AgBr6Cu (space group R-3)
functional: PBEsol+DMFT
highest long-lived on-site d-electron moment in the paramagnetic (PM) phase: 0.002 μB
largest unscreened (instantaneous) d-shell local moment: 0.265 μB
m*/m_band: 1.000